Task: estimate the r²SCAN result for AuCu3-type YSn₃ (221).
Answer: surface energy σ 0.50 J m⁻²

Q: What does r²SCAN give for tetragonal Pd₅SnP (111) in P4/mmm?
A: The surface energy σ is 1.30 J m⁻².

Q: What does r2SCAN+rVV10 give for tetragonal CuHg₂AlS₄ (110) in I4̄ (remark: perhaps lowered by a distortion)?
A: The surface energy σ is 0.69 J m⁻².

Task: estimate the r2SCAN+rVV10 result for monoclinic strontium aluminate (102̄).
Answer: surface energy σ 1.58 J m⁻²

Q: What does r²SCAN give for half-Heusler ScRhTe (110)?
A: The surface energy σ is 1.08 J m⁻².

Task: estimate the r²SCAN result for the (02-21) surface of TiNi15Si24 in P3m1 (no spin).
Answer: surface energy σ 1.62 J m⁻²

Q: What does r2SCAN+rVV10 give for hexagonal Th₅Tc₃ (101̄3) in P6₃/mcm?
A: The surface energy σ is 1.40 J m⁻².

Task: estimate the r²SCAN result for the (120) surface of Nd2Au5Zn5 in Pmmm.
Answer: surface energy σ 1.09 J m⁻²

Task: estimate the r²SCAN result for the (100) surface of NdMg12 in I4/mmm.
Answer: surface energy σ 0.83 J m⁻²

Task: estimate the r²SCAN result for monoclinic HfZrCoAs (101̄) in P2₁/m.
Answer: surface energy σ 1.62 J m⁻²

Q: What does r2SCAN+rVV10 give for rhombohedral RbScO₂ (101̄7) in R3̄m?
A: The surface energy σ is 0.75 J m⁻².

Q: What does r²SCAN give for orthorhombic Sr₂Pt₃ (021) in Cmce?
A: The surface energy σ is 0.97 J m⁻².